First-principles data

Calculations on orthorhombic GaEr3S6 (Cmc21, orthorhombic) with r2SCAN+rVV10 (remark: without LO-TO splitting) yield an ω_max(Γ) of 382 cm⁻¹.

Calculations on Al(IO3)3 (P63) with r2SCAN yield a cell volume per atom of 14.2 Å³/atom.